Calculated properties

According to the study of a defect (r2SCAN+rVV10, against HSE06's band edges), a Be_i center in ordered AgInSe1.5S0.5 in C2, No. 5 has an E_f(defect) at EF = (EV + EC)/2 for the most favorable chemical potentials of 2.05 eV and a ΔEf of the interstitial (EF at mid-gap, μ of the pure element) of 0.07 eV.
According to the study of a defect (r2SCAN, against HSE06's band edges), a H_i center in CuHg2AlS4 in I-4, No. 82 has an E_f(defect) at EF = (EV + EC)/2 for the most favorable chemical potentials of 1.04 eV.
According to the study of a defect (r2SCAN+rVV10, against HSE06's band edges), a Ni_i center in Bi3O2S3 in I4/mmm, No. 139 has an E_f(defect) at EF = (EV + EC)/2 for the most favorable chemical potentials of 0.63 eV and a ΔEf of the interstitial (EF at mid-gap, μ of the pure element) of 0.00 eV.
According to the study of a defect (r2SCAN, against HSE06's band edges), interstitial Ni in PbS2 in I4/mcm has an E_f(defect) at EF = (EV + EC)/2 for the most favorable chemical potentials of 2.11 eV and a ΔEf of the interstitial (EF at mid-gap, μ of the pure element) of 0.82 eV.
According to the study of a defect (r2SCAN+rVV10, against HSE06's band edges), interstitial Li in Bi4SeS5 in C2/m has an E_f(defect) at EF = (EV + EC)/2 for the most favorable chemical potentials of -1.00 eV and a ΔEf of the interstitial (EF at mid-gap, μ of the pure element) of -2.99 eV.
At the the study of a defect (r2SCAN, against HSE06's band edges) level, a Co_i center in AgAsS in Pnma, No. 62 shows an E_f(defect) at EF = (EV + EC)/2 for the most favorable chemical potentials of 2.47 eV and a ΔEf of the interstitial (EF at mid-gap, μ of the pure element) of 1.33 eV.
At the the study of a defect (r2SCAN, against HSE06's band edges) level, a Na_i center in Cu2CdSnSe3S in Cm, No. 8 shows an E_f(defect) at EF = (EV + EC)/2 for the most favorable chemical potentials of 1.12 eV and a ΔEf of the interstitial (EF at mid-gap, μ of the pure element) of -0.66 eV.
According to the study of a defect (r2SCAN, against HSE06's band edges), an Al_Ge center in Ti3GeO8 in C222, No. 21 has an E_f(defect) at EF = (EV + EC)/2 for the most favorable chemical potentials of 0.44 eV.